Calculations on LuYN2 (P-3m1, No. 164) (ε_biax = +2.4% in the (0001) plane) with HSE06 yield a mean atomic volume of 14.6 Å³ per atom. Calculations on CuIr4Sr2Sb3 (P-4m2, No. 115) with r2SCAN (remark: doubtful) yield a mean atomic volume of 20.9 Å³ per atom. With PBEsol, we obtain for SnCuMn (Pnma, No. 62) a mean atomic volume of 15.4 Å³ per atom. Calculations on Sn3PdRh2La2 (Amm2, No. 38) (ε_biax = -1% in the (001) plane) with PBEsol yield a mean atomic volume of 22.6 Å³ per atom. Calculations on KYIn2Cl6 (R3) (R3 order with 70% unlike pairs) with PBEsol (remark: doubtful: it relaxed to a cell whose proportions differ from the given one's by over 8%) yield a mean atomic volume of 31.7 Å³ per atom. With SevenNet-0 (machine-learned potential), we obtain for Co5NbTi4 (P4/mmm, No. 123) a mean atomic volume of 13.5 Å³ per atom. With r2SCAN, we obtain for In3YGe4O14 (R-3m, No. 166) a mean atomic volume of 10.7 Å³ per atom. With HSE06, we obtain for ordered Mg0.5Zn0.5PbTe2 (I-4, No. 82) a mean atomic volume of 38.8 Å³ per atom. With r2SCAN, we obtain for VTi3SiC2 (Cmcm, No. 63) a mean atomic volume of 12.2 Å³ per atom. Calculations on GeClF3 (Cmc2_1, No. 36) (at p = 3 GPa) with r2SCAN+D3(BJ) yield a mean atomic volume of 15.5 Å³ per atom. With HSE06, we obtain for Hf3SiO8 (I-42m, No. 121) a mean atomic volume of 10.5 Å³ per atom. Calculations on CdSbO2Cl (C2/m, No. 12) with MACE-MPA-0 (machine-learned potential) yield a mean atomic volume of 18.3 Å³ per atom.